When an O atom (bonded to 1 Ga and 2 Zn; 2.76 Å from the defect) at interstitial H (charge +1; as a hydroxyl; nearest metals Ga at 2.3 Å, Ga at 2.3 Å, Zn at 2.5 Å, In at 2.9 Å and In at 3.0 Å) in underdense amorphous InGaZnO4 of density 5.53 g/cm³ is calculated with HSE06 on r2SCAN geometries (remark: such values missed their lab check; a learned potential made the glass; includes a lasting rearrangement of the glass), the ¹⁷O C_Q is 5.08 MHz.